First-principles data

compound	system	theory	remark	result
single gas-phase pair of neutral Mn and Fe atoms	lowest state found, a positive value means Fe is the positive end of the dipole	scalar-relativistic r2SCAN	-	dipole at 0.5 Å internuclear separation -0.54 D; dipole at 0.6 Å internuclear separation -0.21 D; dipole at 0.7 Å internuclear separation -0.74 D; dipole at 0.8 Å internuclear separation -0.56 D; dipole at 0.9 Å internuclear separation -0.73 D; dipole at 1 Å internuclear separation -0.69 D
clean Ru(0001) surface	reaction [C6H15O3Si]* + HfCp(NMe2)3 → NMe2* + [C6H15O3Si]Hf(C5H5)(NMe2)2* (HfCp(NMe2)3 = (cyclopentadienyl)tris(dimethylamido)hafnium) at a full inhibitor layer of trimethoxy(propyl)silane (bound by Si(nPr)(OMe)3 → SiC6H15O3* + ½ H2; 1.9 per nm²), 1.57 nm² periodic slab, gas held at 10 Pa	transition-state theory on r2SCAN+rVV10	not checked against measurements; an unconfirmed saddle; with estimated vibrations	log10 of the forward prefactor in s⁻¹ at 250 °C, with the adsorbed state as the initial state 8.4; log10 k_fwd (k_fwd in s⁻¹, adsorbed reactant) at 250 °C -13.8
heterogeneous reaction Mo(CO)6(gas) + 2 SiCl4(gas) + 4 H2(gas) → MoSi2(solid) + 6 CO(gas) + 8 HCl(gas)	-	CCSD(T) with measured sublimation enthalpies and rev-vdW-DF2's formation energy of the solid	-	enthalpy of reaction at 298 K 6.86 eV
interstitial Ru in amorphous Ta2O5	defect charge +1, EF at mid-gap, mean over cells (lowest-energy site in each)	DD-PBE0 on r2SCAN geometries	not checked against measurements; a learned potential made the glass	solution energy with a gas-phase Ru atom as reference -3.98 eV